Computed values

* melt-quenched amorphous Si0.77La0.23O0.33N1.04: r²SCAN (remark: a learned potential made the glass) static dielectric constant 14.0
* amorphous Hf57Al43 oxide: r²SCAN (remark: a learned potential made the glass) static dielectric constant 15.3
* amorphous Hf69Sr31 oxide: r²SCAN (remark: a learned potential made the glass) static dielectric constant 15.9
* melt-quenched amorphous Se42S31As27: r²SCAN (remark: a learned potential made the glass) static dielectric constant 8.92
* melt-quenched amorphous S70Sb30: r²SCAN (remark: a learned potential made the glass) static dielectric constant 13.8
* amorphous Ge25As14Se61: r²SCAN (remark: a learned potential made the glass) static dielectric constant 9.71
* melt-quenched amorphous In2O3–SiO2–GeO2 (34.2 mol% In2O3, 36.2 mol% SiO2, 29.5 mol% GeO2): r²SCAN (remark: a learned potential made the glass) static dielectric constant 10.7
* melt-quenched amorphous Se60Sb35Te5: r²SCAN (remark: a learned potential made the glass) static dielectric constant 30.3
* melt-quenched amorphous Sb40S32Se28: r²SCAN (remark: a learned potential made the glass) static dielectric constant 24.6
* melt-quenched amorphous Si0.83Sr0.17O0.22N1.07: r²SCAN (remark: a learned potential made the glass) static dielectric constant 9.46
* melt-quenched amorphous SiO2-TiO2-GeO2 (molar ratio 42:32:26): r²SCAN (remark: a learned potential made the glass) static dielectric constant 7.63
* amorphous In38Sn36Al26 oxide: r²SCAN (remark: a learned potential made the glass) static dielectric constant 14.4
* melt-quenched amorphous La2O3–ZrO2–Al2O3 (63 mol% La2O3, 31.9 mol% ZrO2, 5 mol% Al2O3): r²SCAN (remark: a learned potential made the glass) static dielectric constant 27.7
* melt-quenched amorphous H31N25Si44 (density 2.262 g/cm³): r²SCAN (remark: a learned potential made the glass) static dielectric constant 9.13
* melt-quenched amorphous Al2O3–ZrO2–HfO2 (50.4 mol% Al2O3, 40.6 mol% ZrO2, 9 mol% HfO2): r²SCAN (remark: a learned potential made the glass) static dielectric constant 13.2
* melt-quenched amorphous Al2O3–MgO–ZrO2 (46 mol% Al2O3, 30.7 mol% MgO, 23.4 mol% ZrO2): r²SCAN (remark: a learned potential made the glass) static dielectric constant 12.3
* melt-quenched amorphous HfO2-ZrO2-SiO2 (molar ratio 50:31:19): r²SCAN (remark: a learned potential made the glass) static dielectric constant 17.3
* amorphous Ge31Sb7Te32Se30: r²SCAN (remark: a learned potential made the glass) static dielectric constant 19.4
* melt-quenched amorphous Si3N4: r²SCAN (remark: a learned potential made the glass) static dielectric constant 9.34
* melt-quenched amorphous ZrO2-TiO2 (molar ratio 77:23): r²SCAN (remark: a learned potential made the glass) static dielectric constant 25.7
* amorphous Al63Si21Y11Hf5 oxynitride with 30% N: r²SCAN (remark: a learned potential made the glass) static dielectric constant 9.69
* melt-quenched amorphous Al0.57Zr0.22Hf0.21O0.99N0.49: r²SCAN (remark: a learned potential made the glass) static dielectric constant 16.3
* melt-quenched amorphous In2O3–SnO2–SiO2 (32.5 mol% In2O3, 51.7 mol% SnO2, 15.9 mol% SiO2): r²SCAN (remark: a learned potential made the glass) static dielectric constant 13.1
* amorphous Si22Ge10Se44Te24: r²SCAN (remark: a learned potential made the glass) static dielectric constant 8.65
* amorphous Si65Al30B5 oxynitride with 44% N: r²SCAN (remark: a learned potential made the glass) static dielectric constant 6.96
* melt-quenched amorphous C29H34Si37 (density 2.131 g/cm³): r²SCAN (remark: a learned potential made the glass) static dielectric constant 7.78
* melt-quenched amorphous Se72Ge14S14: r²SCAN (remark: a learned potential made the glass) static dielectric constant 7.35
* amorphous La73Ba17Hf10 oxide: r²SCAN (remark: a learned potential made the glass) static dielectric constant 24.1
* melt-quenched amorphous In2O3–HfO2–SnO2 (44.9 mol% In2O3, 43.5 mol% HfO2, 11.6 mol% SnO2): r²SCAN (remark: a learned potential made the glass) static dielectric constant 15.8
* amorphous Ge9Se84Te7: r²SCAN (remark: a learned potential made the glass) static dielectric constant 9.37
* melt-quenched amorphous HfO2–ZrO2–Y2O3 (47.8 mol% HfO2, 43.5 mol% ZrO2, 8.7 mol% Y2O3): r²SCAN (remark: a learned potential made the glass) static dielectric constant 20.6
* amorphous Hf65Al35 oxide: r²SCAN (remark: a learned potential made the glass) static dielectric constant 15.3